Calculated properties

aqueous oxidation of the Si-B bond of SiH2(OH)-BH3⁻ (a cluster model of boron-doped silicon) by H2O2 with NH3, 3 further explicit waters, etchant at 1 mol/L, its parts already together, one-step oxidation by ωB97M-V/SMD//B3LYP-D4 (remark: this method missed its lab check) -> Gibbs free energy of activation ΔG‡ at 25 °C for the greatest climb from the reactants or any previously reached minimum 111.2 kJ/mol, base-10 logarithm of the per-bond Eyring rate in s⁻¹ at 25 °C and a pre-associated etchant concentration of 1 mol L⁻¹ -6.7
reaction Co(tmeda)(C2H5)Cl* → Co(tmeda)Cl* + C2H5* on Co(0001), tmeda: tetramethylethylenediamine by optB88-vdW//rev-vdW-DF2 (remark: the same calculation in rev-vdW-DF2 missed its lab check; the path may rise further; the barrier may be far too high, as the path may not begin at the reactant's lowest pose; only an estimate, as no saddle converged) -> Ea from the adsorbed reactant 0.91 eV